{"compound": "K4P2O7 (potassium pyrophosphate)", "space_group": "C2/c, #15", "system": "point defect O_{i}", "method": "DFT-r2SCAN", "single-atom oxygen binding energy in the host [eV]": -0.89, "V(host + one O atom) − V(host) [Å^3]": 15.4, "change in the cell's net magnetic moment due to a single oxygen interstitial [μ_B]": 0.00}
{"compound": "YTi6Rh3 (010)", "space_group": "Cmcm, #63", "method": "RPBE", "RPBE adsorption energy of O [eV]": -1.92}
{"compound": "IrBe", "space_group": "Cmcm", "system": "(111) surface", "method": "DFT-PBE", "γ_surf [J/m^2]": 2.32}
{"compound": "ScGeSbO6", "space_group": "P312, #149", "method": "DFT-r2SCAN", "calculated minimum direct energy gap [eV]": 4.38}
{"compound": "Pt3Ge/Re(0001) slab strained by −1.5% and held at 250 °C", "method": "VASP (RPBE)", "lowest ΔE for place exchange with the second layer [eV]": 1.00, "energy of adsorption of CO on the surface [eV]": -0.777, "frequency of the M–CO stretching mode for atop-bound CO [1/cm]": 411, "C–O stretching mode of atop-bound CO [1/cm]": 2066}
{"compound": "YBiO2Cl2", "space_group": "Imma, #74", "method": "r2SCAN+D4", "mass density [g/cm³]": 6.25, "energy relative to the most stable decomposition products [meV atom⁻¹]": 17}
{"compound": "RhB", "space_group": "P-6m2", "system": "(11-21) surface", "method": "r2SCAN+rVV10", "electron work function [eV]": 4.78}
{"compound": "EuScSb", "space_group": "I4/mmm, #139", "method": "r2SCAN+rVV10", "elongation of the Wulff shape": 1, "flatness of the equilibrium crystal habit": 1.41, "surface energy weighted by Wulff facet area fractions [J/m^2]": 0.83, "E_f of a 5 nm nanoparticle [eV per atom]": -0.844}
{"compound": "BaHg2BeS4", "space_group": "I222, #23", "method": "r2SCAN+rVV10", "magnetization M [μB per atom]": 0.00}
{"compound": "MoS2, doped with 10^19 cm⁻³ Nb, grown at 1100 °C with anion share 0.85 and 10^0 bar of hydrogen", "method": "Our DFT code (r2SCAN)", "remark": "hydrogen from H2 or its compound with the anion, whichever gives it the lower chemical potential; in holes, at the solubility limit", "log₁₀ of the upper limit on doping in cm⁻³": 20.89}
{"compound": "B2SeS", "space_group": "R3m", "method": "rev-vdW-DF2", "formation energy from the elements [eV per atom]": -0.28}
{"compound": "ZnTe grown at 1000 °C (anion share 0) with As at a doping level of 10^17.9 cm⁻³", "method": "VASP (PBEsol)", "log10 of the hole concentration in cm⁻³": 18.22, "compensating charge density (log10 of the value in cm⁻³)": 15.01, "base-10 logarithm of the equilibrium solubility in cm⁻³": 20.51, "supersaturation Δμ [eV]": -1.21}
{"compound": "RbCoS2 (110)", "space_group": "C2/c, #15", "method": "r2SCAN+rVV10", "γ_surf [J/m^2]": 0.28}
{"compound": "center formed by B→C substitution at (-1,0) and (1,2), N→C at (0,1) and (1,1), N→O at (-1,1) and B→Be at (-1,1) in (+1, 0)%-strained hexagonal BN", "method": "ΔSCF with r2SCAN", "triplet excitation energy [eV]": 2.04}
{"compound": "Na3LaH2O2", "space_group": "R-3m, #166", "method": "DFT-r2SCAN", "magnetization M [μB per atom]": 0.00}
{"compound": "TiSnSb", "space_group": "Pnma, #62", "method": "DFT-PBEsol", "magnetization M [μB per atom]": 0.00}
{"compound": "MgPtGe", "space_group": "Pnma, #62", "method": "DFT-r2SCAN", "mass density [g/cm³]": 9.41, "cohesive energy (E_coh) [eV per atom]": 4.39, "electronic density of states at the Fermi level N(EF) [per eV per atom]": 0.295}
{"compound": "Hg2CrO5", "space_group": "P-1", "method": "DFT-r2SCAN", "formation energy from the elements [eV per atom]": -1.11}
{"compound": "SiO2 in the SSZ-35 (STF) framework at 1 bar and 320 K", "method": "PBE-D3(BJ)", "E − E_quartz [kJ/mol per T]": 10.8}
{"compound": "Zr2CoNi5", "space_group": "Amm2", "method": "DFT-r2SCAN", "calculated Eg [eV]": 0.00}
{"compound": "ilmenite-type TiSnO3", "method": "DD-r2SCANH with spin-orbit coupling", "offset of the lowest direct gap above the band gap computed with DD-r²SCANH [eV]": 0.39}
{"compound": "In4As3P (strain: +0.4%)", "method": "DFT-PBEsol", "energy above the parent binary compounds [meV atom⁻¹]": 4.3}
{"compound": "BaAu", "space_group": "P-6m2, #187", "method": "DFT-PBE", "calculated Eg [eV]": 0.00}
{"compound": "PbTh3Si4O16", "space_group": "P-4m2, #115", "method": "r2SCAN+rVV10", "mass density [g/cm³]": 6.74, "energy relative to the most stable decomposition products [meV atom⁻¹]": 57, "cohesive energy (E_coh) [eV per atom]": 6.83}